First-principles data

Compound & Space group & System & Functional & Remark & Result \\
\hline
cubic CoMgRuTa & F$\bar{4}$3m, cubic & neutral Ta vacancy (V$_{\mathrm{Ta}}$), 32-atom supercell, elemental reference states & DFT (r2SCAN) & doubtful: it includes the strain energy of another functional's geometry & defect formation enthalpy ΔH$_{f}$ 4.9 eV \\
hexagonal Co$_{2}$IrNi & P$\bar{6}$m2, hexagonal & (11$\bar{2}$0) surface plane, film thickness 7.8 Å & DFT-PBEsol & - & total magnetic moment per atom 1.2 Bohr magnetons per atom \\